Calculated properties

| Formula | Symmetry | Functional | Volume [Å³ per atom] |
|---|---|---|---|
| Ce2WC2 | P42/mnm | r2SCAN | 16.8 |